DFT-PBEsol gives Pd$_2$Co$_3$In$_3$ in P$\bar{6}$2m, no. 189 (lattice parameters set to Pd$_2$Au$_3$In$_3$ values) a spin polarization near the Fermi level of -71.63 % and a maximum local spin moment of 1.770 Bohr magnetons.
DFT-r2SCAN gives InB$_4$P$_5$ in R3m, no. 160 a D$_{calc}$ of 3.637 g cm⁻³, a mean nearest-neighbour distance of 2.012 angstrom, an a of 3.164 angstrom, a length of lattice vector c of 49.43 angstrom and a mean bond length between the In site and its 4 nearest neighbours of 3.039 angstrom.
DFT (LDA) predicts that Sr$_2$GaSiP in P2$_1$/m, no. 11 (remark: doubtful: it includes the strain energy of another functional's geometry) has a formation energy of -0.7 eV atom⁻¹.
DFT-r2SCAN predicts that MnZn in P4/mmm, no. 123 has a density of states within about 0.2 eV of the Fermi energy of 0.448 states/eV per atom, an average electron speed at the Fermi level of 7.061 10⁵ m/s, a spin polarization near the Fermi level of -30.18 % and a maximum local spin moment of 3.830 Bohr magnetons. As measured, Mn0.50Zn0.50 (alloy, β1, CsCl type, Pm-3m) has an ordered moment of 3.4 μB (for Mn, canted, total Mn moment, neutron diffraction).
DFT (LDA) gives Zr$_3$Co$_2$Cu in Cmmm, no. 65 a density of states within about 0.2 eV of the Fermi energy of 0.975 states/eV per atom.
DFT-r2SCAN gives LaAu in Pm$\bar{3}$m, no. 221 a formation energy of -0.9 eV atom⁻¹.
DFT-r2SCAN predicts that Ba$_3$InO in Pm$\bar{3}$m, no. 221 has an a of 5.501 angstrom, a D$_{calc}$ of 5.414 g cm⁻³ and a mean nearest-neighbour distance of 2.978 angstrom.
DFT-PBEsol predicts that FeGeAl in I4mm, no. 107 has an orbital magnetic moment of the most magnetic element of 0.027 Bohr magnetons.
MACE-MPA-0 (machine-learned potential) predicts that V6RhPd in Pm-3 has a lowest zone-center optical phonon frequency (negative if imaginary) of 95.98 cm⁻¹.
PBEsol0 gives Sr4Zn2N2AsP in Pm a theoretical bandgap of 2.2 eV.
r2SCAN+rVV10 gives GeGa$_4$Se$_7$ in P$\bar{3}$m1, no. 164 a mean atomic volume of 22 Å^3/atom.
PET-OMat-S (machine-learned potential) gives Ru2VO6 in P42/mnm (remark: doubtful: it relaxed to a cell whose proportions differ from the given one's by over 8%) a lowest zone-center optical phonon frequency (negative if imaginary) of 141.3 cm⁻¹.
DFT-HSE06 predicts that TiSiC$_2$ in R3m, no. 160 has a theoretical bandgap of 0.0 eV.
AM05 gives Ba$_2$Au$_4$InSi$_3$ in P$\bar{4}$m2, no. 115 a formation energy of -0.5 eV atom⁻¹.
DFT-r2SCAN gives MnFe$_3$Co$_3$Ni in P4mm, no. 99 a total magnetic moment per atom of 2.3 μB/atom.
DFT-HSE06 predicts that Sr$_3$Al$_2$O$_6$ in I4/mmm, no. 139 ((100) in-plane biaxial strain of -2.4%) has a theoretical direct band gap of 4.054 eV. In the lab, unstrained Sr3Al2O6 (Pa-3) shows a band gap of 6.3 eV.
BEEF-vdW predicts that Ru2Al3 in I4/mmm (at 7.5 GPa) has a density of states within about 0.2 eV of the Fermi energy of 0.250 states/eV per atom.
DFT-PBEsol gives ZrNi2Si3 in I4/mmm a mean atomic volume of 14 Å^3/atom.
HSE06+D3(BJ) predicts that HfTi$_2$Te$_6$ in P$\bar{3}$1m, no. 162 (+2.4% equibiaxial strain in (0001), other strain components zero) (remark: doubtful: the average over energy may be far from the value at the Fermi level itself, and can even change the other way) has a density of states within about 0.2 eV of the Fermi energy of 0.199 states/eV per atom.
DFT-HSE06 gives ordered Ba$_{0.25}$Ca$_{0.75}$O in Cmmm, no. 65 (P = 4.5 GPa) a theoretical direct band gap of 4.290 eV.
DFT-r2SCAN predicts that MnVSe$_3$ in P2$_1$/m, no. 11 ((001) in-plane biaxial strain of +0.75%) has a total magnetic moment per atom of 0.0 μB/atom.
GW (G0W0 from PBEsol) predicts that C$_5$H$_{12}$N$_2$S in P2$_1$/c, no. 14 (P = 2 GPa) has a theoretical bandgap of 6.2 eV.
DFT-HSE06 gives Pd5Sn2 in P4/mmm a density of states within about 0.2 eV of the Fermi energy of 0.186 states/eV per atom, a VRH shear modulus G of 54.59 GPa, a Hill Young's modulus E$_H$ of 145.8 GPa, a second-order elastic constant C$_{11}$ of 192.8 GPa, a second-order elastic constant C$_{12}$ of 122.3 GPa and a second-order elastic constant C$_{13}$ of 126.5 GPa.
MACE-MPA-0 (machine-learned potential) predicts that Zn$_2$ScPN$_4$ in I$\bar{4}$, no. 82 (lattice parameters set to Zn$_2$GaPN$_4$ values) has a VRH shear modulus G of 62.07 GPa, a Hill Young's modulus E$_H$ of 167.9 GPa, a second-order elastic constant C$_{11}$ of 260.2 GPa, a second-order elastic constant C$_{12}$ of 152.6 GPa, a second-order elastic constant C$_{13}$ of 167.9 GPa and a second-order elastic constant C$_{33}$ of 213.3 GPa.